Within r²SCAN+rVV10, Fm3̄m hafnium oxide (111) with an Imm2 Cu₂SnTe₃(101) overlayer is found to have a shortest film–substrate distance of 2.04 Å and a potential step due to the interface dipole of 0.0462 eV.

Within r²SCAN+rVV10, I4/mcm barium ditelluride (100) with a Fm3̄m platinum(100) overlayer is found to have a shortest film–substrate distance of 2.50 Å and a potential step due to the interface dipole of 1.32 eV.